First-principles data

When Ba2Al2O5 (P4/mmm) is calculated with LDA, the heat of formation is -3.11 eV atom⁻¹.